[LDA] Cd4SiSe6 (space group Cc), Sb substituting for Si, 1 in 4 (remark: doubtful: it includes the strain energy of another functional's geometry): ΔE_sub = 2.0 eV
[GGA-PBEsol] Hf5N4 (space group No. 166), Ta replacing Hf (site 1 of 3), 1 of 20 replaced: ΔE_sub = 1.6 eV